Calculated properties

rutile iridium dioxide, neutral missing O atom (VO), supercell size: 24 atoms; DFT (r2SCAN); mean radial shift ⟨Δr⟩ of the defect's first neighbours (negative if inward) -0.131 Å; maximum atomic displacement in the host lattice 0.206 Å
Zr5Be in R32; DFT (PBE); ρ 6.091 g/cm3; average nearest-neighbour interatomic distance 2.995 Å; a-axis length 5.499 Å; cell parameter along the c axis 14.53 Å; average bond length from Be to its 12 closest atoms 3.070 Å; average bond length from Zr to its 12 closest atoms 3.135 Å
GaIn<sub>3</sub>Sc<sub>2</sub>N<sub>6</sub> in P4mm, Cd substitutional on Sc (CdSc) (site 1 of 2), 1-in-8 replacement; DFT (PBEsol) (remark: doubtful: it includes the strain energy of another functional's geometry); substitution energy E<sub>sub</sub> 5.8 eV
YSc2InN4 in P2/m, neutral Sc-on-Y antisite, 32-atom cell, from the pure elements; DFT (PBEsol); energy of formation -0.4 eV
Ca<sub>6</sub>SiCO<sub>2</sub> in Fm-3m; MS2 (remark: doubtful: it includes the strain energy of another functional's geometry); ΔE<sub>f</sub> -1.0 eV/atom
Cd<sub>2</sub>Zr in I4/mmm, (110) face, film thickness 11.0 Å; DFT (PBEsol); surface energy 1.3 J m-2
In<sub>2</sub>ScYN<sub>4</sub> in Pmm2; DFT-LDA; direction-averaged optical dielectric constant 9.660; mean long-wavelength refractive index 3.108
Mo<sub>4</sub>S<sub>5</sub>Se<sub>3</sub> in P3m1, Fe substitutional on Mo (FeMo) (site 1 of 4), 1-in-12 replacement; PBE+D3(BJ); calculated ε(lowest unoccupied) − ε(highest occupied) 0.000 eV
Ti₂WMoSi₄ in Pmm2, No. 25; DFT (PBEsol); a-axis length 3.046 Å; b-axis length 8.002 Å; cell parameter along the c axis 4.701 Å
Al<sub>12</sub>W<sub>2</sub>NbTi in Fmmm, Ga substitutional on Al (GaAl) (next to 8 Al, 1 Nb, 1 Ti and 2 W), 1-in-24 replacement; DFT (PBEsol); substitution energy E<sub>sub</sub> 0.1 eV
Zn<sub>3</sub>HgMgS<sub>5</sub> in R3m, (11-20) face, film thickness 7.8 Å; DFT (PBEsol); surface energy 0.4 J m-2
10H-lead diiodide, 2D form, 2-layer; r²SCAN+D3(BJ); average nearest-neighbour interatomic distance 3.244 Å; thickness t measured between outermost atomic centres 10.85 Å; mean spacing of neighbouring layers 7.093 Å